DFT results

Formula & Space group & Case & Method & Remark & Result \\
\hline
FeCo2Rh & Pnma & - & hybrid DFT (HSE06) & doubtful: it relaxed to a cell whose proportions differ from the given one's by over 8% & density of states within about 0.4 eV of the Fermi level 0.312 states/eV per atom; spin polarisation near the Fermi level -36.88 %; largest spin moment on one atom 3.414 μB; energy relative to the I-4m2 structure 65.16 meV/atom \\
monoclinic ScIn$_2$SiS$_2$ & C2/c & P = 1 GPa & DFT (LDA) & - & density of states within about 0.4 eV of the Fermi level 0.266 states/eV per atom \\